{"compound": "LaSc2Se4", "space_group": "Cmcm", "method": "r²SCAN", "imaginary dielectric function ε2 (interband only) at 3 eV": 4.5, "imaginary dielectric function ε2 (interband only) at 5 eV": 8.4}
{"compound": "LaCuGe2", "space_group": "Cmcm", "method": "r²SCAN", "imaginary dielectric function ε2 (interband only) at 0.5 eV": 69, "imaginary dielectric function ε2 (interband only) at 0.75 eV": 39, "imaginary dielectric function ε2 (interband only) at 1 eV": 31, "imaginary dielectric function ε2 (interband only) at 1.25 eV": 28, "imaginary dielectric function ε2 (interband only) at 1.5 eV": 25, "imaginary dielectric function ε2 (interband only) at 2 eV": 21}
{"compound": "Sr2PtAl", "space_group": "R3m", "method": "r2SCAN+rVV10", "imaginary dielectric function ε2 (interband only) at 0.5 eV": 61, "imaginary dielectric function ε2 (interband only) at 0.75 eV": 20, "imaginary dielectric function ε2 (interband only) at 1 eV": 12, "imaginary dielectric function ε2 (interband only) at 1.25 eV": 11, "imaginary dielectric function ε2 (interband only) at 1.5 eV": 11, "imaginary dielectric function ε2 (interband only) at 2 eV": 6.6}
{"compound": "La2Pd4ZnSb3", "space_group": "P-4m2", "method": "r²SCAN", "imaginary dielectric function ε2 (interband only) at 3 eV": 9.7, "imaginary dielectric function ε2 (interband only) at 5 eV": 7.0}